| crystal | system | theory | remark | result |
|---|---|---|---|---|
| a-In–Ga–Zn–O with cation ratio In:Ga:Zn = 2:1:2 | O atom (bonded to 2 In, 1 Ga and 1 Zn; 3.19 Å from the defect) at an O vacancy holding two H (charge 0; as two H on metals; the missing O was bonded to 2 In and 2 Zn; nearest metals In at 2.2 Å, In at 2.2 Å, Zn at 2.6 Å, Zn at 3.1 Å and In at 3.7 Å) | HSE06 on r2SCAN geometries | such values missed their lab check; a learned potential made the glass | NQCC C_Q for ¹⁷O -1.91 MHz |
| amorphous InGaZnO4 of low density (5.24 g/cm³) | O atom (bonded to 1 Ga and 2 Zn; 3.77 Å from the defect) at interstitial H (charge -1; as a hydroxyl; nearest metals Ga at 2.4 Å, Zn at 2.5 Å, Zn at 2.5 Å, In at 2.6 Å and In at 3.1 Å) | LAK on r2SCAN geometries | such values missed their lab check; a learned potential made the glass; metals trap two of the electrons, and in HSE06 such forms are almost never as stable as charge +1; includes a lasting rearrangement of the glass | NQCC C_Q for ¹⁷O 4.02 MHz |
| indium gallium oxide (amorphous, 1 In per 5 Ga) | O atom (bonded to 1 In and 2 Ga; 2.53 Å from the defect) at an O vacancy holding one H (charge -1; as H on metal; the missing O was bonded to 1 In and 3 Ga; nearest metals Ga at 1.5 Å, Ga at 2.1 Å, Ga at 2.1 Å, In at 2.3 Å and In at 3.5 Å) | DFT (r2SCAN) | such values missed their lab check; a learned potential made the glass; metals trap two of the electrons, and in HSE06 such forms are almost never as stable as charge +1 | NQCC C_Q for ¹⁷O 4.57 MHz; quadrupolar asymmetry parameter ηQ 0.59 |
| indium zinc oxide (amorphous, 1 In per 5 Zn) | O atom (bonded to 1 In and 3 Zn; 3.57 Å from the defect) at an O vacancy (charge 0; the missing O was bonded to 4 Zn; nearest metals Zn at 1.4 Å, Zn at 1.7 Å, Zn at 2.1 Å, Zn at 2.5 Å and Zn at 3.6 Å) | HSE06 on r2SCAN geometries | such values missed their lab check; a learned potential made the glass | NQCC C_Q for ¹⁷O 2.84 MHz |
| amorphous In-Ga-Zn oxide (In:Ga:Zn = 10:1:1) | O atom (bonded to 4 In; 3.06 Å from the defect) at an O vacancy holding one H (charge +1; as H on metal; the missing O was bonded to 3 In; nearest metals In at 2.0 Å, In at 2.3 Å, In at 2.4 Å, In at 3.1 Å and In at 3.6 Å) | LAK on r2SCAN geometries | such values missed their lab check; a learned potential made the glass; the sign means little, as η is near 1 | NQCC C_Q for ¹⁷O -2.48 MHz |
| amorphous In-Ga-Zn oxide (In:Ga:Zn = 1:3:6) | O atom (bonded to 1 Ga and 2 Zn; 3.43 Å from the defect) at an O vacancy (charge +2; the missing O was bonded to 1 Ga and 3 Zn; nearest metals Zn at 2.1 Å, Zn at 2.4 Å, Ga at 2.5 Å, Ga at 2.9 Å and Zn at 3.2 Å) | HSE06 on r2SCAN geometries | such values missed their lab check; a learned potential made the glass; the structure isn't a minimum in HSE06; includes a lasting rearrangement of the glass | NQCC C_Q for ¹⁷O 3.90 MHz |
| gallium zinc oxide (amorphous, 1 Ga per 2 Zn) | O atom (bonded to 2 Ga and 2 Zn at 1.87 to 2.18 Å), defect-free, melt-quenched sample 2 | HSE06 on r2SCAN geometries | such values missed their lab check; a learned potential made the glass | NQCC C_Q for ¹⁷O 3.49 MHz |
| gallium zinc oxide (amorphous, 5 Ga per 1 Zn) | O atom (bonded to 3 Ga at 1.85 to 1.88 Å), defect-free, melt-quenched sample 2 | HSE06 on r2SCAN geometries | such values missed their lab check; a learned potential made the glass | NQCC C_Q for ¹⁷O 6.16 MHz |